Simulation summary

With rev-vdW-DF2, we obtain for O diffusion toward the bulk at the Si/Ti-terminated (131) face of TiSi2 in the C54 phase (axes a < b < c, the most weakly bound atom of an adsorbed layer of 9.5 O atoms/nm² (7 per cell), with the others left on the surface, from its most stable site up to 2.15 Å deep to that 2.15 to 4.3 Å deep) (remark: not checked against measurements; a lower route may have been missed; not the effective barrier, as the route passes a lower minimum that would trap the atom) an energy of the saddle point relative to the starting site, without zero-point energy of 2.27 eV. Calculations on a bilayer of PtSSe (Se-Pt-S from the bottom) on H-MoTe2 in AbA CaB stacking (site order bottom to top, uppercase = anion, coherently strained layers) with optB86b-vdW (remark: not checked against measurements; sensitive to the choice of valence shells) yield a total energy relative to the AbA BcA stacking configuration of 2.78 meV per unit cell and a vdW gap d_vdW (atomic plane to atomic plane) of 3.225 Å. Calculations on the product adduct in the gas-phase ligand-exchange reaction of Al(C2H5)F2 with Zn(C2H5)2 to give Al(C2H5)2F and Zn(C2H5)F (in the singlet electronic state) with ωB97X-D3(BJ) yield a S − ΣS(free reactants) at 298 K, 1 bar of -177.4 J/(mol K), an additional inter-reactant F–Zn bond distance of 1.99 Å, a bond order (Mayer) of the additional F···Zn bonding interaction between the reactants of 0.36 and a net charge of the first reactant fragment from Hirshfeld population analysis of -0.20 e. With harmonic transition-state theory on rev-vdW-DF2, we obtain for surface decomposition of SiHI2* to SiHI* + I* on the Si termination of Mo5Si3(110) (remark: this method missed its lab check on barriers) a lg(k_fwd/s⁻¹) at 200 °C of 7.9, a lg(k_fwd/s⁻¹) at 300 °C of 8.7, a lg(k_fwd/s⁻¹) at 400 °C of 9.3 and a log10 of the backward rate constant in site⁻¹ s⁻¹ at 300 °C and unit coverages of 3.5. Calculations on the aqueous cleavage of the Si-Sb bond of SiF3-SbH2 (a cluster model of antimony-doped silicon) by F⁻ (associative pathway, 3 additional explicit waters, etchant concentration 1 mol/L) with LC-ωPBE-D3(BJ)/SMD//B3LYP-D4 (remark: this method missed its lab check; no saddle was found, so a constrained structure stands in for it) yield a Gibbs free energy change at 25 °C from the separated reactants to transition state 1 (Si-F bond-forming step) of 35.2 kJ/mol. With r²SCAN, we obtain for a Zn atom (neighbours O at 1.91, 2.00 and 2.09 Å; nearest metal Zn at 2.61 Å; 2.27 Å from the defect) at an O vacancy holding one H (charge 0; as H on metal; the missing O was bonded to 1 Ga and 3 Zn; nearest metals Ga at 2.0 Å, Zn at 2.0 Å, Zn at 2.3 Å, Zn at 2.4 Å and Ga at 3.6 Å) in amorphous Ga-Zn-O with Ga:Zn = 1:2 (remark: a learned potential made the glass; this form is never the stable one in HSE06) a s-channel spin population in the atom's projector augmented-wave sphere of 0.070 electrons, a spin-up minus spin-down p occupancy of the atom's PAW sphere of 0.066 electrons and an on-site d spin population (PAW sphere) of 0.010 electrons. Calculations on the reaction N(g) → N(surface) on initially bare Nb(110), after adsorbing 1.1 N per nm² (0.92 nm² cell) with RPBE//r2SCAN+rVV10 (remark: r2SCAN+rVV10 missed its lab check) yield a mean energy change of the reaction on going from zero to this coverage of -7.39 eV. With HSE06 ΔSCF on r2SCAN geometries, we obtain for an In atom (neighbours O at 2.11, 2.15, 2.21, 2.26 and 2.26 Å; H at 1.85 Å; nearest metal Ga at 3.01 Å; 1.85 Å from the defect) at an O vacancy holding one H (charge -1; as H on metal; the missing O was bonded to 2 In and 1 Ga; nearest metals In at 1.9 Å, In at 2.0 Å, Ga at 2.8 Å, In at 3.4 Å and In at 3.4 Å) in amorphous In-Ga-O with In:Ga = 2:1 (remark: not checked against measurements; a learned potential made the glass; it may ionize in a larger cell; metals trap two of the electrons, and in HSE06 such forms are almost never as stable as charge +1; includes a lasting rearrangement of the glass; without the cell's charged background, about 0.2 eV higher per unit of positive charge) an In 3d core-level binding energy shift relative to the In average in the defect-free film of -0.29 eV.